* Ta-doped 2H-MoSe2 (P63/mmc) with 4.17% of Mo sites substituted (6.7×10²⁰ cm⁻³), bulk layered material, ordered neutral dopants, lattice constants fixed at pristine r2SCAN+rVV10 values, SOC neglected: TASK on r²SCAN+rVV10 geometries (remark: the same calculation in HSE06 missed its lab check; the sampled k-points may miss some valleys) hole optical mass in the jellium-doped pure host at equal carrier density 0.951 m_e, unscreened plasmon energy of the undoped host at matched hole density in a homogeneous neutralizing background 0.988 eV